First-principles data

According to r2SCAN+rVV10, CN3Nb2V2 (P4mm, tetragonal) (constrained to the Ti2Nb2CN3 lattice) has a density of states within about 0.2 eV of the Fermi energy of 0.738 states/eV per atom.
At the r2SCAN level, La2SbSe (R-3m) shows a density of states within about 0.2 eV of the Fermi energy of 0.430 states/eV per atom, a mean Fermi velocity ⟨vF⟩ of 5.759 10⁵ m/s, a direction-averaged Drude plasma frequency of 3.717 eV, an in-plane Drude plasma frequency of 3.567 eV, an ωp ∥ c of 4.000 eV and an orientation-averaged ρλ product of 22.47 10⁻¹⁶ Ω m².
At the HISS level, ZrNbAs (I4/mmm) (+0.8% biaxial strain in the (001) plane) shows a density of states within about 0.2 eV of the Fermi energy of 0.451 states/eV per atom, an E(ε) − E(0) of 2.649 meV/atom and a ⟨σ∥⟩ (tension positive) of 2.773 GPa.
According to AM05, BCLa4Ni2Zn2 (I4/mmm, tetragonal) has a density of states within about 0.2 eV of the Fermi energy of 0.754 states/eV per atom.
According to vdW-DF3-opt1, N3NbSiZr (P3m1, trigonal) has a density of states within about 0.2 eV of the Fermi energy of 0.288 states/eV per atom.
According to r2SCAN, Pt5W (P-62m, hexagonal) has a density of states within about 0.2 eV of the Fermi energy of 1.032 states/eV per atom, a G_VRH of 72.55 GPa, a VRH Young's modulus of 201.1 GPa, a C11 of 432.2 GPa, a C12 of 228.3 GPa and a C13 of 219.5 GPa.
At the r2SCAN+rVV10 level, CoVO3 (R-3) shows a density of states within about 0.2 eV of the Fermi energy of 0.495 states/eV per atom, a spin polarization near the Fermi level of 97.88 % and a largest on-site spin moment of 2.508 μ_B.
At the OFR2 level, chromium diarsenide (C2/m, monoclinic) (uniaxial [001] strain of +4.5%) shows a density of states within about 0.2 eV of the Fermi energy of 0.322 states/eV per atom, an E(ε) − E(0) of 19.29 meV/atom and a tension-positive uniaxial stress of 9.275 GPa.
At the PBEsol level, ordered InP0.5Sb0.5 (R3m, rhombohedral) (under an applied pressure of 1.5 GPa) shows a density of states within about 0.2 eV of the Fermi energy of 0.049 states/eV per atom.
At the SOGGA level, Ag4Mg3Ti (P4/mmm, tetragonal) shows a density of states within about 0.2 eV of the Fermi energy of 0.603 states/eV per atom.
According to LAK, Ni5V (P-62m, hexagonal) has a density of states within about 0.2 eV of the Fermi energy of 1.015 states/eV per atom.
According to LDA+SOC, BaCaAgAu2 (I-4m2) has a density of states within about 0.2 eV of the Fermi energy of 0.460 states/eV per atom.